Simulation summary

reduced-density amorphous InGaZnO4 (ρ = 5.53 g cm⁻³), O atom (bonded to 2 In, 1 Ga and 1 Zn; 3.29 Å from the defect) at interstitial H (charge -1; as a hydroxyl; nearest metals Ga at 2.2 Å, Zn at 2.4 Å, In at 2.7 Å, Ga at 2.8 Å and Zn at 2.9 Å) by HSE06 on r²SCAN geometries (remark: such values missed their lab check; a learned potential made the glass; metals trap two of the electrons, and in HSE06 such forms are almost never as stable as charge +1; includes a lasting rearrangement of the glass) → quadrupole coupling C_Q of ¹⁷O -0.90 MHz